Computed values

We ran HSE06 on AgIr2Cu (P4/mmm) (remark: without LO-TO splitting) and found that its highest optical phonon frequency at Γ is 231 cm⁻¹.